PBEsol gives the (110) surface of Cu4Si (I4/m) (7.9 Å film) a specific surface energy of 1.9 J/m^2.
WC predicts that the (0001) surface plane of iridium (Ir) (P6_3/mmc, hexagonal) (film thickness 6.6 Å) (remark: doubtful: it includes the strain energy of another functional's geometry) has a specific surface energy of 2.7 J/m^2.
HSE06 predicts that a Cu2HgGeS3Te(0 1 0) slab (Cm, monoclinic) (film thickness 11.9 Å) has a specific surface energy of 0.3 J/m^2.
HSE06 gives a NbMnAs(10-10) slab (P-62m, hexagonal) (film thickness 11.1 Å) (remark: not the ground state; doubtful: it includes the strain energy of another functional's geometry) a specific surface energy of 1.4 J/m^2.
LDA predicts that the (010) surface of ZnAl3 (C2/m) (4.2 Å film) (remark: doubtful: it includes the strain energy of another functional's geometry) has a specific surface energy of 1.1 J/m^2.
r²SCAN+rVV10 gives a W2Mo8Cr(0 0 1) slab (C2/m, monoclinic) (film thickness 13.4 Å) a specific surface energy of 4.1 J/m^2.
LDA predicts that the (100) surface of Zr2Te (C2/m) (7.6 Å film) (remark: doubtful: it includes the strain energy of another functional's geometry) has a specific surface energy of 0.9 J/m^2.
r2SCAN predicts that the (010) surface of Ba4Sr2Ca3 (C2/m) (7.0 Å film) has a specific surface energy of 0.4 J/m^2.
WC gives a ZrPdIn2(1 1 0) slab (Cmcm, orthorhombic) (film thickness 8.1 Å) (remark: doubtful: it includes the strain energy of another functional's geometry) a specific surface energy of 1.6 J/m^2.
MACE-MPA-0 (machine-learned potential) predicts that a NiAsO4(1 0 0) slab (I4_1md, tetragonal) (film thickness 9.3 Å) has a specific surface energy of 0.6 J/m^2.
PBEsol predicts that the (001) surface of RhAsS (P213) (8.6 Å film) has a specific surface energy of 1.3 J/m^2.
PET-OMat-S (machine-learned potential) gives a NbCoAl(0 1 0) slab (Pnma, orthorhombic) (film thickness 7.7 Å) a specific surface energy of 2.0 J/m^2.
PET-OMat-S (machine-learned potential) predicts that a Be6NiZn(11-20) slab (R-3m, rhombohedral) (film thickness 7.3 Å) has a specific surface energy of 1.5 J/m^2.
PBEsol gives a Sc2InAlN4(1 1 0) slab (P4/mmm, tetragonal) (film thickness 4.4 Å) a specific surface energy of 1.1 J/m^2.
WC gives the (110) surface of Ba4CaAg (P4/mmm) (5.8 Å film) (remark: doubtful: it includes the strain energy of another functional's geometry) a specific surface energy of 0.5 J/m^2.
LDA gives an Ag9Cu(1 1 0) slab (P4/m, tetragonal) (film thickness 13.5 Å) (remark: doubtful: it includes the strain energy of another functional's geometry) a specific surface energy of 1.6 J/m^2.